First-principles data

With a mean-field microkinetic model on r2SCAN+rVV10//rev-vdW-DF2 (worse than guessing on published processes), we obtain for thermal ALD of Ru on Ru(0001) from RuF5, then CH3OH (doses: 10 Pa for 2 s then 100 Pa for 10 s, with 5 s purges) (remark: this model missed its lab check; no growth of Ru, with solid C favoured; that may be false, as this functional puts deposition too far uphill; not yet steady; a gap in growth may be false, as a full layer can jam in the model) a net GPC (Ru, 400 °C) of 0.017 atoms/nm².